formula & space group & case & functional & remark & result \\
\hline
SnCdO2 & P1, No. 1 & neutral vacancy on the Sn sublattice (V_Sn) (site 1 of 3), 24-atom simulation cell & HSE06+D3(BJ) & doubtful & net spin moment of the cell 0.500 μB; largest spin moment on one atom 0.139 μB \\
CsICl6 & R-3m, No. 166 & Se dopant on a Cl site (Se_Cl), 1 out of 24 & r2SCAN+D4 & - & net spin moment of the cell 1 μB; largest spin moment on one atom 0.390 μB \\
Cu2AgPSe4 & I-42m, No. 121 & Co dopant on a Cu site (Co_Cu), 1 out of 8 & rSCAN & - & net spin moment of the cell 2.074 μB; largest spin moment on one atom 2.019 μB \\
Zn4Cd3O7 & Cm, No. 8 & Cu dopant on a Zn site (Cu_Zn) (site 3 of 4), 1 out of 12 & BEEF-vdW & - & net spin moment of the cell 1.08 μB; largest spin moment on one atom 0.574 μB \\
MnCaCl4 & - & Al dopant on a Mn site (Al_Mn) in a sheet, 1 out of 6 & r2SCAN+rVV10 & - & net spin moment of the cell 24 μB; largest spin moment on one atom 4.550 μB \\
NiCdRb2F6 & Fm-3m, No. 225 & neutral Cd-on-Ni antisite defect (Cd_Ni), 40-atom simulation cell & MS-B86bl & not the ground state & net spin moment of the cell 5.999 μB; largest spin moment on one atom 1.741 μB \\
wurtzite-derived Zn2PN3 & - & Ni dopant on a P site (Ni_P), x_Ni = 25% & PBEsol+SOC & - & net spin moment of the cell 1 μB; largest spin moment on one atom 0.505 μB; largest orbital moment on one atom, in size 0.047 μB \\
Mg4P6N12S & I-43m, No. 217 & Ag dopant on a Mg site (Ag_Mg), x_Ag = 25% & DD-RSH-CAM & - & net spin moment of the cell 1 μB; largest spin moment on one atom 0.266 μB \\
MgCu2SiS4 & Pmn21 & Ta substituting for Cu, 1 in 8 & WC & - & net spin moment of the cell 1.926 μB; largest spin moment on one atom 0.821 μB \\
NaH4O2I & P-1, No. 2 & Se dopant on an I site (Se_I), 1 out of 6 & PBEsol+D3 & - & net spin moment of the cell 1 μB; largest spin moment on one atom 0.604 μB \\
tetragonal lead monoxide & - & Y dopant on a Pb site (Y_Pb), 1 out of 16 & optB88-vdW & doubtful: the moment doesn't fit the electron count, so bands are partly filled on this k-mesh & net spin moment of the cell 0.851 μB; largest spin moment on one atom 0.152 μB \\
ordered KNaSe0.5Te0.5 & P4mm, No. 99 & As dopant on a Te site (As_Te), 1 out of 8 & PBEsol & - & net spin moment of the cell 1 μB; largest spin moment on one atom 0.508 μB \\
barium titanium oxide (BaTiO3) & C222_1, No. 20 & Rb dopant on a Ba site (Rb_Ba) (site 2 of 2), 1 out of 6 & r2SCAN & - & net spin moment of the cell 1 μB; largest spin moment on one atom 0.479 μB \\
CrMnO4 & Cmcm & Sc substituting for Cr, 1 in 6 & r2SCAN+rVV10 & not the ground state & net spin moment of the cell 27 μB; largest spin moment on one atom 3.625 μB \\
rhombohedral BiAlO3 & R3c & Nb substituting for Bi, 1 in 8 & r2SCAN+rVV10 & - & net spin moment of the cell 2 μB; largest spin moment on one atom 1.146 μB \\
PdSe6Cl2 & P2_1/c, No. 14 & neutral Cl-on-Pd antisite defect (Cl_Pd), 36-atom simulation cell & MS-B86bl & - & net spin moment of the cell 1.002 μB; largest spin moment on one atom 0.177 μB \\
PbGe2Br6 & R-3m, No. 166 & neutral vacancy on the Br sublattice (V_Br) (site 1 of 3), 36-atom simulation cell & LDA & doubtful: the moment doesn't fit the electron count, so bands are partly filled on this k-mesh & net spin moment of the cell 0.557 μB; largest spin moment on one atom 0.135 μB \\
IrCs2F2Br4 & #12 & bismuth substitutional on iridium, 1 of 4 replaced & r2SCAN+D3(BJ) & - & net spin moment of the cell 4 μB; largest spin moment on one atom 0.671 μB \\
niobium diarsenide (NbAs2) & C2/m, No. 12 & Cr dopant on a Nb site (Cr_Nb), x_Cr = 16.7% & r2SCAN+rVV10 & doubtful & net spin moment of the cell 1.006 μB \\
WZn2MnO6 & R3, No. 146 & Cd dopant on a Mn site (Cd_Mn), 1 out of 4 & r2SCAN+rVV10 & not the ground state & net spin moment of the cell 15 μB; largest spin moment on one atom 4.259 μB \\
Al2Ga5P3Sb4 & Cm, No. 8 & Ge dopant on a Ga site (Ge_Ga) (site 3 of 5), 1 out of 15 & TM & doubtful & net spin moment of the cell 0.369 μB; largest spin moment on one atom 0.041 μB \\
NiMnLa2O6 & P2_1/c, No. 14 & neutral O self-interstitial (O_i), 40-atom simulation cell & r2SCAN & - & net spin moment of the cell 20 μB; largest spin moment on one atom 2.763 μB \\
NiRbC2N2Br & I4/mmm, No. 139 & neutral vacancy on the Ni sublattice (V_Ni) (next to 4 N), 28-atom simulation cell & PBEsol+SOC & - & net spin moment of the cell 1.986 μB; largest spin moment on one atom 1.156 μB; largest orbital moment on one atom, in size 0.078 μB \\
GaIn6NAs6 & Cm, No. 8 & neutral vacancy on the In sublattice (V_In) (site 5 of 6), 42-atom simulation cell & mBEEF & doubtful & net spin moment of the cell 0.352 μB; largest spin moment on one atom 0.081 μB \\
Ag2HgSiS4 & I-42m & Sb substituting for Hg, 1 in 4 & TASK & doubtful: the moment doesn't fit the electron count, so bands are partly filled on this k-mesh & net spin moment of the cell 0.753 μB; largest spin moment on one atom 0.269 μB \\
zinc-blende magnesium selenide & F-43m, No. 216 & Cr dopant on a Mg site (Cr_Mg), x_Cr = 3.7% & mBJ & - & net spin moment of the cell 4 μB; largest spin moment on one atom 3.672 μB \\
wadsleyite (Mg2SiO4) & Imma & Ag substituting for Si, 1 in 8 & LDA & - & net spin moment of the cell 2.916 μB; largest spin moment on one atom 0.732 μB \\
rhombohedral BFO & R3c, No. 161 & Cr dopant on a Fe site (Cr_Fe), 1 out of 6 & r2SCAN & - & net spin moment of the cell 2 μB; largest spin moment on one atom 3.921 μB \\
RuSi4P4 & P1 & Pb substituting for P (site 2 of 4), 1 in 16 & PBEsol & doubtful & net spin moment of the cell 0.383 μB; largest spin moment on one atom 0.047 μB \\
ZrS2I2 & P-1, No. 2 & neutral vacancy on the I sublattice (V_I) (site 2 of 2), 30-atom simulation cell & rVV10 & - & net spin moment of the cell 1 μB; largest spin moment on one atom 0.286 μB \\
ZnSr2O2I2 & C2/m, No. 12 & Al dopant on a Zn site (Al_Zn), 1 out of 6 & r2SCAN & - & net spin moment of the cell 1 μB; largest spin moment on one atom 0.068 μB \\
Rb2TeAt6 & I4/m, No. 87 & neutral Te-on-At antisite defect (Te_At) (5-fold site), 36-atom simulation cell & LDA & - & net spin moment of the cell 1 μB; largest spin moment on one atom 0.645 μB \\